Calculated properties

## zinc-blende boron nitride, substitutional Mn on the B site, total magnetic moment 3 μB for q = +1 and 4 μB for q = 0, metastable configuration at q = +1
DD-r²SCAN results
remark: the carrier changes its orbital on the way; from an extrapolated curve; such barriers missed their lab check, and real ones can be far lower
E_b,p (classical, CC diagram, q = 0 before capture): 0.83 eV

## α-aluminum(III) oxide, pair made of substitutional F on the O site and substitutional N on the O site, charge -1, spin 1/2, about C1 symmetry, nucleus: O with 4 Al at 1.82 to 2.11 Å, 2.11 Å from the atom with the most spin
DD-PBE0 on HSE06 geometries results
remark: this charge is never the stable one
isotropic part of the ¹⁷O hyperfine tensor: -88.8 MHz
uniaxial hyperfine constant b of the oxygen-17 nucleus (A∥ = a + 2b): -5.63 MHz
oxygen-17 quadrupole coupling constant (QCC): 2.26 MHz
site spin magnetisation (Voronoi-cell integration): 0.050 electrons